Computed values

Compound	Theory	Remark	Segregation energy from its most stable site in bulk Cu (negative if bound) [eV]
O diffusion along the Σ19 (331)[1-10] symmetric tilt grain boundary in fcc Cu	RPBE	the same calculation in r2SCAN missed its lab check	-0.89